Computed values

AlCo2Ti3 (#123)
functional: DFT (r2SCAN)
interband ε_2 averaged over 800–2500 nm: 31